Calculated properties

Calculations on the band of the Al-N stretch of NH2 bonded to Al (mixed with the rock of NH2 bonded to Al; motion of the slab's own bonds; the higher in wavenumber of 2 such; one mode per cell) at the reacting site before the step N-H* + Hf(NMe2)4 → N-Hf(NMe2)3* + HNMe2 on (10-10) surface of AlN with one NH2 group bonded to each outermost aluminum and one hydrogen atom to each outermost nitrogen (cell covering 0.9 square nanometres) with DFT (PBEsol) (remark: not checked against measurements; rough, from few k-points) yield an IIR per cell (in-plane, x + y) of 26 km/mol.
With r²SCAN ΔSCF on r²SCAN+rVV10 geometries, we obtain for a Hf atom (in Br3Hf; bonded to 3 Br, and to 4 N of the surface) of the adsorbed product of the step N-H* + HfBr4 → N-HfBr3* + HBr on (0001)-oriented β-Si3N4 with surface concentrations of 6.0 × 10¹⁴ NH2/cm² and 6.0 × 10¹⁴ NH/cm² (θ = 0.67 nm⁻²) (remark: not checked against measurements; the product may have lower forms; less sure, as electrons probably drifted into a level that the hole pulls down; less sure for a transition metal in a compound) a Hf 4f7/2 BE shift from Hf with 4 bonded Br neighbors in HfBr4 vapor of -3.61 eV and a core-hole screening part of the Hf 4f7/2 CLS relative to Hf coordinated to 4 Br in an isolated HfBr4 molecule of -1.15 eV.
Calculations on the gas-phase dissociation InMe3(SMe2)⁺ → InMe3 + Me2S⁺ with ωB97M-V//ωB97X-D3(BJ) (remark: not checked against measurements) yield a 0 K dissociation energy of 1.67 eV.
Calculations on the reaction O-H* + Ru(EtCp)2 → O-Ru(EtCp)* + EtCpH (Ru(EtCp)2 = bis(ethylcyclopentadienyl)ruthenium) at a full inhibitor layer of acetic acid (bound by AcOH + OH* → C2H3O2* + H2O; 3.4 per nm²), less one molecule per cell, on a-WO3 surface (4.1 OH nm⁻²) representing the native oxide of tungsten (cell footprint 1.46 nm²) with r²SCAN+rVV10 (remark: not checked against measurements; one patch of a glass that a learned potential made) yield a reaction energy before product desorption, relative to the separated reactants of 0.04 eV.